Simulation summary

According to r²SCAN+rVV10, the etch step (*N)2(*NH)Ge(NH2) + HF(g) + H2O(g) → (*N)2(*NH)GeF + H2O(g) + NH3(g) (HF replacing NH2, with H2O as the proton's relay; Ge in place of the reacting Si atom) on β-Si3N4(0001) with 6.0 NH2 and 6.0 NH per nm² (1.50 nm² cell) has a zero-point correction to the co-adsorption energy of both molecules before reaction of 0.17 eV.